Simulation summary

DFT (PBE) predicts that the (001) surface of Zn [Fm-3m] (3.8 Å film) has a work function Φ of 4.1 eV. In experiments on Zn (hcp, P63/mmc), the work function is 4.22 eV (photoelectric).